Calculated properties

r2SCAN+SOC gives MgCdPt2In2 (P-4m2) (-2% biaxial strain in the (001) plane) a density of states within about 0.2 eV of the Fermi level of 0.400 states/eV per atom.